MACE-MPA-0 (machine-learned potential) gives the (100) surface of ZrNbSb in Pnma (7.3 Å film) a surface energy of 1.85 J/m².
HSE gives a (110) slab of RuPtNi2Al2 in P4mm, #99 (9.9 Å thick) (remark: doubtful: it includes the strain energy of another functional's geometry) a surface energy of 1.91 J/m².
CHGNet 0.3.0 (machine-learned potential) predicts that the (100) surface of LuVO3 in Pnma (11.1 Å film) has a surface energy of 0.91 J/m².
r²SCAN+D3(BJ) predicts that a (100) slab of Rb2TiF5 in Immm, #71 (10.0 Å thick) (remark: doubtful: it includes the strain energy of another functional's geometry) has a surface energy of 0.49 J/m².
vdW-DF-cx predicts that a (100) slab of magnesium sulphide (MgS) in P42/mnm, #136 (10.2 Å thick) (remark: doubtful: it includes the strain energy of another functional's geometry) has a surface energy of 0.55 J/m².
PET-OMat-S (machine-learned potential) gives a (010) slab of MoInO4 in Cmmm, #65 (6.8 Å thick) a surface energy of 0.50 J/m².
PET-OMAD-S (machine-learned potential) predicts that a (100) slab of Y3PSb2 in I4/mmm, #139 (10.5 Å thick) has a surface energy of 1.16 J/m².
r²SCAN+D3(BJ) predicts that a (001) slab of stannic oxide (SnO2) in Pnma, #62 (11.3 Å thick) has a surface energy of 0.98 J/m².
r²SCAN predicts that a (110) slab of Fr2TeS2 in Cmc21, #36 (12.8 Å thick) has a surface energy of 0.17 J/m².
GGA-PBEsol predicts that a (101) slab of Mg5Zn4Al4 in I4/m, #87 (3.8 Å thick) has a surface energy of 1.01 J/m².
GGA-PBEsol gives a (010) slab of Ti2WCu4Al in P21/m, #11 (6.7 Å thick) a surface energy of 2.19 J/m².
SevenNet-l3i5 (machine-learned potential) predicts that a (100) slab of SrCuNiP2 in I-4m2, #119 (6.0 Å thick) has a surface energy of 0.72 J/m².